Calculations on a neutral N interstitial in Sc6SbAs3S2 (P-1) (36-atom cell) with HSE06 yield a N(E) within ~0.4 eV of EF of 0.244 states/eV per atom.
With HSE06, we obtain for the Sb_Cu defect in wurtzite-stannite copper zinc silicon selenide (substituted fraction x = 1/8) (remark: doubtful: it includes the strain energy of another functional's geometry) a ΔE_sub of 2.96 eV.
Calculations on a (10-10) film of Mo2Zn (thickness ≈ 12 Å, indexed as {211} in the underlying cubic cell, Al substituted for the outermost Mo) with PBEsol yield a N(E) within ~0.2 eV of EF of 0.364 states/eV per atom.
With HLE17, we obtain for the Ta_Mo defect in MgMo2Si2 (P4/mbm) (substituted fraction x = 1/12) a N(E) within ~0.4 eV of EF of 0.277 states/eV per atom.
Calculations on Ba3SiI2(010) surface (Fddd) (film thickness 10.4 Å) with HSE06 yield a surface energy γ of 0.26 J/m2.
Calculations on the Sb_Te defect in AgHg2GaTe4 (I-42m) (substituted fraction x = 1/16) with HSE06 (remark: doubtful: it includes the strain energy of another functional's geometry) yield a ΔE_sub of 1.35 eV.
Calculations on the neutral Vac_In defect (site 2 of 6) in In6AlPSb6 (P1) (28-atom supercell) with r²SCAN yield an average outward relaxation of the first-neighbor shell around the defect of -0.330 Å and a maximum host-atom displacement of 0.468 Å.
Calculations on the neutral Vac_P defect in ordered InP0.5As0.5 (Pca21) (32-atom supercell, elemental reference states) with r²SCAN yield a defect formation energy of 1.94 eV.
Calculations on the Fe_Pd defect in MoSi2-type Ti2Pd (substituted fraction x = 1/9) with OFR2 (remark: doubtful: it includes the strain energy of another functional's geometry) yield a ΔE_sub of 1.02 eV.
Calculations on Pt5In2Ga (Pbam) with PBEsol yield a bulk modulus of 195 GPa.
With HSE06, we obtain for Ag5In4(001) surface (P-1) (film thickness 8.8 Å) a N(E) within ~0.2 eV of EF of 0.372 states/eV per atom.
With BEEF-vdW, we obtain for LaYSc2Cu4O8 (C2/m) (remark: doubtful: it includes the strain energy of another functional's geometry) an E_f of -2.36 eV per atom.